First-principles data

[r2SCAN+rVV10] a free-standing (110) film of 8 cation layers cut from tetragonal (P42/nmc) ZrO2, indexed on a 3.6 × 3.6 × 5.2 Å cell, in-plane lattice relaxed, with areas as cut, bare (remark: not checked against measurements): spacing between cation layers 1 and 2 (counted from the surface, mean of both faces) = 2.635 Å, spacing between cation layers 2 and 3 (counted from the surface, mean of both faces) = 2.591 Å, spacing between cation layers 3 and 4 (counted from the surface, mean of both faces) = 2.570 Å, spacing between cation layers 4 and 5 (counted from the surface, mean of both faces) = 2.565 Å
[r2SCAN+rVV10] free-standing (100) slab of antipolar orthorhombic (Pbca) HfO2 with 6 cation layers, hkl in the 10.0 × 5.2 × 5.0 Å cell setting, 1 H2O/26 Å² adsorbed on each face (remark: not checked against measurements): spacing between cation layers 1 and 2 (counted from the surface, mean of both faces) = 2.291 Å, spacing between cation layers 2 and 3 (counted from the surface, mean of both faces) = 2.690 Å, spacing between cation layers 3 and 4 (counted from the surface, mean of both faces) = 2.297 Å
[r2SCAN+rVV10] a free-standing (001) film of 2 cation layers cut from polar orthorhombic (Pca21) Hf0.5Zr0.5O2, polar axis c, Hf and Zr in alternate planes, with 2 × (O replaced by 2 F) on each face per 26 Å² cell, faces named by its polarization as cut (remark: not checked against measurements; the film left that phase as it relaxed, and what it became depends on the search): spacing between cation layers 1 and 2 (counted from the polarization's positive face) = 2.813 Å